Calculations on ZnGa2SiAs4 (space group I-42m) (+2% biaxial strain in the (100) plane, other dimensions held) with hybrid DFT (HSE06) (remark: without LO-TO splitting) yield a highest-frequency Γ mode without LO–TO splitting of 375 cm-1.
With hybrid DFT (HSE06), we obtain for CuGaMg4 (space group I422) an average DOS within approximately ±0.2 eV of the Fermi level of 0.356 states/eV per atom.
Calculations on Ba2O6RuSc (space group R-3m) (on the lattice of Ba2LaRuO6) with PBEsol+DMFT yield a largest lasting magnetic moment of any d shell in the paramagnetic regime of 2.431 μB and a maximum short-time (τ = 0) d-shell moment of 2.740 μB.
Calculations on Ga2AlBP4 (space group I-42m) with DFT-PBEsol (remark: doubtful) yield a static εr of 12.1.
With GAM, we obtain for AgBrK2O (space group P4/mmm) a formation energy per atom of -1.06 eV atom⁻¹.
With DFT-PBEsol, we obtain for GeSbSc (space group P4/nmm) a ρλ product along [001] of 21.51 10⁻¹⁶ Ω m², a Poisson's ratio (Hill) of 0.219, a polycrystalline longitudinal sound velocity of 5.016 km/s, a vt (polycrystal) of 3.010 km/s and a ΘD (elastic) of 360.5 K.
Calculations on CaZrPt2Sn (space group I-4m2) with DFT-PBEsol yield an average volume per atom of 21.6 A^3/atom.
Calculations on AuAl (space group P-6m2) with GW (G0W0@PBEsol) yield an average DOS within approximately ±0.2 eV of the Fermi level of 0.286 states/eV per atom and a mean Fermi velocity ⟨vF⟩ of 11.54 10⁵ m/s.
Calculations on BaFLaS2 (space group P4/nmm) (+0.5% biaxial strain in the (100) plane) with revPBE0 yield an average volume per atom of 26.8 A^3/atom.
With DFT (r2SCAN), we obtain for Cd4HgSeTe4 (space group R3m) a calculated density of 6.060 g/cm³, an average nearest-neighbor distance of 2.783 Å, a lattice parameter a of 4.583 Å, a lattice parameter c of 56.03 Å and an average distance from the Hg site to its 4 nearest neighbors of 2.830 Å.
Calculations on V6IrGa (space group Pm-3) with hybrid DFT (HSE06) yield a Poisson's ratio (Hill) of 0.319, a polycrystalline longitudinal sound velocity of 6.349 km/s, a vt (polycrystal) of 3.277 km/s and a ΘD (elastic) of 461.9 K.
Calculations on S3Se3TiZr2 (space group P3m1) with r2SCAN+rVV10 yield an average volume per atom of 23.1 A^3/atom.
Calculations on ReSSe3Ti (space group P3m1) with r2SCAN+rVV10+SOC yield a theoretical E_gap of 0.00 eV.
Calculations on Ti4TaV3Mn2 (space group Amm2) with MACE-MPA-0 (machine-learned potential) yield an average volume per atom of 14.4 A^3/atom.
With rVV10, we obtain for CMoSe2Ta (space group P3m1) an elastic constant C33 of 74.15 GPa, an elastic constant C44 of 20.10 GPa and a Poisson's ratio (Hill) of 0.256.
With DFT (LDA), we obtain for InSe2V (space group P-6m2) an average DOS within approximately ±0.2 eV of the Fermi level of 0.558 states/eV per atom and a mean Fermi velocity ⟨vF⟩ of 3.508 10⁵ m/s.
With OFR2, we obtain for Heusler Pd2SnTi (space group Fm-3m) a formation energy per atom of -0.60 eV atom⁻¹.
Calculations on NO3Sr2Ta (space group Cmcm) (-1.2% biaxial strain in the (010) plane) with DFT-PBEsol (remark: doubtful) yield a static εr of 83.8.
With hybrid DFT (HSE06), we obtain for CaAg4P2 (space group Cmmm) (-1.6% biaxial strain in the (001) plane) an average DOS within approximately ±0.2 eV of the Fermi level of 0.180 states/eV per atom, an E_strain of 4.426 meV per atom and an average of the two in-plane principal stresses (tension taken as positive) of -2.588 GPa.
Calculations on Cl2HgO2PbSn (space group Cm) with DFT (LDA) (remark: doubtful: it includes the strain energy of another functional's geometry) yield a formation energy per atom of -1.17 eV atom⁻¹.
With PET-MAD-S 1.6+D3(BJ) (machine-learned potential), we obtain for Cu2O3Si (space group Cmc21) (-0.8% biaxial strain in the (100) plane) an E_strain of 0.807 meV per atom and an average of the two in-plane principal stresses (tension taken as positive) of -0.843 GPa.
Calculations on ScIn2N3 (space group P-3m1) (-2.25% biaxial strain in the (0001) plane) with PBEsol on HSE06 bands+SOC yield an isotropic average of the electron mobility at T = 300 K of 1288 cm2/V·s, an average electron mobility in the strained plane at 300 K of 1238 cm2/V·s, a 300 K electron mobility, perpendicular to the plane of strain of 1388 cm2/V·s, an orientation-averaged mobility of holes at 300 K of 155.2 cm2/V·s, a mean μp within the strained plane at T = 300 K of 205.5 cm2/V·s and a hole mobility μ⊥ at 300 K (perpendicular to the strain plane) of 54.78 cm2/V·s.
With MS2, we obtain for AlGaP2 (space group R3m) a formation energy per atom of -0.59 eV atom⁻¹.
With hybrid DFT (HSE06), we obtain for Al3CuGaInO8 (space group R3m) (remark: without LO-TO splitting) a highest-frequency Γ mode without LO–TO splitting of 787 cm-1.
Calculations on C2Ge3La2SiW4 (space group I4mm) (+0.8% uniaxial strain along [110]) with hybrid DFT (HSE06) yield an average volume per atom of 16.7 A^3/atom.
With BEEF-vdW, we obtain for Cu2GaNi3 (space group P2/m) a theoretical E_gap of 0.00 eV.
With DFT (r2SCAN), we obtain for CuS (space group P63mc) a lattice parameter a of 3.635 Å, a lattice parameter c of 24.11 Å, a calculated density of 4.603 g/cm³ and an average nearest-neighbor distance of 2.234 Å. When CuS (covellite, P63/mmc) is measured, the density is 4.602 g/cm³ (calculated from unit cell).
Calculations on Al2As3B4Sb3 (space group P3m1) with DFT (r2SCAN) yield an average volume per atom of 19.0 A^3/atom.
Calculations on MgO3Sn2 (space group Pmm2) (on the lattice of MgZn2O3) with DFT (r2SCAN) yield an average nearest-neighbor distance of 1.929 Å and an average distance from the Sn site to its 4 nearest neighbors of 2.143 Å.
Calculations on Ag2AuIn2Sb (space group R-3m) with DFT-PBEsol yield a lowest q = 0 optical phonon frequency ν_opt (minus sign if imaginary) of 17.63 cm-1.
Calculations on AlAsGaN (space group Cc) with DFT-PBEsol yield an average volume per atom of 15.8 A^3/atom.
With PET-MAD-S 1.6+D3(BJ) (machine-learned potential), we obtain for CdZnGeSe4 (space group I-4) a Voigt–Reuss–Hill shear modulus of 20.20 GPa, a VRH Young's modulus of 52.13 GPa, an elastic constant C11 of 63.78 GPa, an elastic constant C12 of 44.71 GPa, an elastic constant C13 of 27.79 GPa and an elastic constant C33 of 52.56 GPa.